crystal & symmetry & theory & modulus of rigidity [GPa] & Young's modulus (Y) [GPa] \\
\hline
Pt$_{2}$Si (diplatinum silicide) & I4/mmm & DFT (PBE) & 67.6 & 183 \\
GdHfAl6 & I4mm & r2SCAN meta-GGA & 75.9 & 178 \\
ZrIr$_{3}$B & Pm$\bar{3}$m & r2SCAN meta-GGA & 105 & 280 \\
HgB$_{2}$O$_{4}$ & C2/c & r2SCAN meta-GGA & 29 & 72 \\